Within r2SCAN, tetragonal RbLiMgS2 (I-4m2, no. 119) is found to have an average volume per atom of 23.4 Å^3/atom.
Within r2SCAN, tetragonal La6MgAg (I4/mmm, no. 139) is found to have an average volume per atom of 34.2 Å^3/atom.
orthorhombic CaPtBi (Pnma, no. 62) was studied in r2SCAN, where its average volume per atom equals 24.0 Å^3/atom.
monoclinic Sc2Rh2Ga3 (C2/m, no. 12) was studied in r2SCAN, where its average volume per atom equals 16.7 Å^3/atom.
ThRhBi (F-43m) was studied in r2SCAN+rVV10, where its average volume per atom equals 25.8 Å^3/atom.
Within r2SCAN+U, tetragonal NiIrSbO6 (P42nm, no. 102) is found to have an average volume per atom of 10.8 Å^3/atom.
ZnGe(PO4)2 (C2/m) was studied in r2SCAN, where its average volume per atom equals 10.7 Å^3/atom.
BaRhIn6 (P4/mmm) was studied in r2SCAN, where its average volume per atom equals 26.2 Å^3/atom.
tetragonal SrAg2Ga2 (I4/mmm, no. 139) was studied in r2SCAN, where its average volume per atom equals 22.2 Å^3/atom.
TiCu3Al (Cmcm) was studied in r2SCAN, where its average volume per atom equals 13.0 Å^3/atom.
rhombohedral Nb2Cr3Al (R-3m, no. 166) was studied in r2SCAN, where its average volume per atom equals 14.1 Å^3/atom.
Within r2SCAN+U+rVV10, rhombohedral SrMn3I8 (R-3m, no. 166) is found to have an average volume per atom of 36.9 Å^3/atom.
Within r2SCAN+rVV10, K3Ce3GeS8 (R-3m) is found to have an average volume per atom of 27.9 Å^3/atom.
tetragonal Ca3AgAu2 (P4/mmm, no. 123) was studied in r2SCAN, where its average volume per atom equals 23.9 Å^3/atom.
Within r2SCAN, Cr3FeP4 (Pm) is found to have an average volume per atom of 13.1 Å^3/atom.
Within r2SCAN+rVV10, tetragonal Sr2AgAu3Sb4 (P-4m2, no. 115) is found to have an average volume per atom of 25.5 Å^3/atom.